DFT results

## reaction Mo(CH2CHCH2)(Cp)* → Mo(Cp)* + CH2CHCH2* on Mo(110)
RPBE//rev-vdW-DF2 results
remark: this method puts whole depositions too far uphill
reaction energy with each species adsorbed separately: 0.07 eV